Within PBEsol, ThFe2CSi(100) [Cmcm] (5.8 Å film) is found to have a near-Fermi-level density of states (DOS, window half-width ≈ 0.2 eV) of 1.044 states/eV per atom, a spin polarization P close to the Fermi level of -29.92 % and a largest on-site spin moment of 0.832 μ_B.

MgGePAs [R3m] was studied in PBE+D3, where its near-Fermi-level density of states (DOS, window half-width ≈ 0.2 eV) equals 0.333 states/eV per atom and its average v_F equals 3.314 10⁵ m/s.

Within r2SCAN, the (10-10) surface of BaTaS3 [P63/mmc] (5.9 Å film) (remark: doubtful) is found to have a near-Fermi-level density of states (DOS, window half-width ≈ 0.2 eV) of 0.283 states/eV per atom.

A two-dimensional structure of 2H-TaS2 [P63/mmc] (2 layers) was studied in rev-vdW-DF2, where its near-Fermi-level density of states (DOS, window half-width ≈ 0.2 eV) equals 0.753 states/eV per atom.

Within PBE, Hf2CN(010) [C2/m] (8.1 Å film) (remark: doubtful) is found to have a near-Fermi-level density of states (DOS, window half-width ≈ 0.2 eV) of 0.349 states/eV per atom.

Within PBE, the (010) surface of FeCoNi [Imm2] (3.5 Å film) is found to have a near-Fermi-level density of states (DOS, window half-width ≈ 0.2 eV) of 1.533 states/eV per atom, a spin polarization P close to the Fermi level of -79.89 % and a largest on-site spin moment of 2.899 μ_B.

Within r2SCAN+rVV10, the (010) surface of ZrTi5N6 [C2/m] (9.2 Å film) is found to have a near-Fermi-level density of states (DOS, window half-width ≈ 0.2 eV) of 0.364 states/eV per atom.

Within LDA, vulcanite CuTe [Pmmn] is found to have a near-Fermi-level density of states (DOS, window half-width ≈ 0.2 eV) of 0.397 states/eV per atom and an average v_F of 6.645 10⁵ m/s.

The (100) surface of LaPd2As2 [I4/mmm] (8.7 Å film) was studied in r2SCAN, where its near-Fermi-level density of states (DOS, window half-width ≈ 0.2 eV) equals 0.502 states/eV per atom.

Within LDA, SbScSeTe2 [R3m] (remark: doubtful) is found to have a near-Fermi-level density of states (DOS, window half-width ≈ 0.2 eV) of 0.020 states/eV per atom.

Within LDA, the (11-20) surface of hcp Re [P63/mmc] (8.3 Å film) is found to have a near-Fermi-level density of states (DOS, window half-width ≈ 0.2 eV) of 0.797 states/eV per atom.

HfTiSi2(100) [Pmn21] (7.4 Å film) was studied in PBE, where its near-Fermi-level density of states (DOS, window half-width ≈ 0.2 eV) equals 0.593 states/eV per atom.